crystal  case  theory  remark  result
6-atom Mn cluster on TiN(111) capped by 1 ML F occupying the N sites of the following layer  minimum-energy surface-parallel geometry  r²SCAN+rVV10  an idealized termination  shortest Mn-Mn distance in the cluster 2.71 Å; closest contact with a surface F atom 2.24 Å; cluster net charge from Bader analysis 1.47 e; Hirshfeld-partitioned net spin moment on the supported cluster 0.5 μB; binding energy of the cluster to the surface, relative to the free cluster in the same frozen geometry (positive if bound) 1.98 eV
Al(111)-supported Mn4 cluster  minimum-energy surface-parallel geometry  r²SCAN+rVV10  -  shortest Mn-Mn distance in the cluster 2.68 Å; closest contact with a surface Al atom 2.62 Å; Hirshfeld-partitioned net spin moment on the supported cluster 8.4 μB; binding energy of the cluster to the surface, relative to the free cluster in the same frozen geometry (positive if bound) 7.15 eV
supported cluster of 2 manganese atoms on bare β-Mo2N(001)  minimum-energy surface-parallel geometry  DFT-PBEsol  -  shortest Mn-Mn distance in the cluster 2.67 Å; closest contact with a surface N atom 1.92 Å; cluster net charge from Bader analysis 0.41 e; Hirshfeld-partitioned net spin moment on the supported cluster 7.8 μB; binding energy of the cluster to the surface, relative to the free cluster in the same frozen geometry (positive if bound) 5.77 eV
Mn_4 on clean Si(100)-p(2×2) with buckled dimers  lowest-energy 3D or upright configuration  r²SCAN+rVV10  an atom lies within the surface; the heaped form may be barely stable, or a saddle  shortest Mn-Mn distance in the cluster 2.72 Å; closest contact with a surface Si atom 2.44 Å; cluster net charge from Bader analysis 2.17 e; Hirshfeld-partitioned net spin moment on the supported cluster 0.6 μB; binding energy of the cluster to the surface, relative to the free cluster in the same frozen geometry (positive if bound) 9.37 eV